Calculated properties

HSE06 on r²SCAN geometries run on low-density a-InGaZnO4 (ρ = 5.53 g/cm³), O atom (bonded to 2 In and 1 Ga; 2.79 Å from the defect) at an O vacancy holding one H (charge +1; as H on metal; the missing O was bonded to 3 In and 1 Ga; nearest metals Ga at 1.9 Å, In at 2.2 Å, In at 2.4 Å, In at 2.6 Å and Zn at 3.3 Å) (remark: such values missed their lab check; a learned potential made the glass; includes a lasting rearrangement of the glass; the sign means little, as η is near 1) finished: nuclear quadrupole coupling constant C_Q of ¹⁷O = 4.59 MHz